Simulation summary

When Ir substituting for Pd in L12 PdCu3 [Pm-3m] (1 in 8) is calculated with LDA (remark: doubtful: it includes the strain energy of another functional's geometry), the substitutional energy is 0.95 eV. We ran r2SCAN on Al substituting for Sn (site 2 of 4) in Sn4GeSi7 [No. 1] (1 in 12) and found that its substitutional energy is -0.23 eV. We ran PBEsol on I substituting for Te (5-fold site) in Ba2SnTe3 [No. 2] (1 in 18) (remark: doubtful) and found that its substitutional energy is -0.04 eV. When Ga substituting for Al in Ag5Al2 [P-1] (1 in 8) is calculated with PBEsol, the substitutional energy is 0.22 eV.